First-principles data

Formula & Symmetry & Method & Mixing energy relative to CoCu$_{5}$ and RuCu$_{5}$ in the Amm2 structure [meV/atom] & ν$_{H}$ & v$_{L}$ (polycrystal) [km s⁻¹] & Polycrystalline shear wave velocity [km s⁻¹] & Debye temperature (elastic) [K] \\
\hline
CoRuCu10 & Cm & GGA-PBEsol & 10.42 & 0.347 & 5.243 & 2.539 & 376.5 \\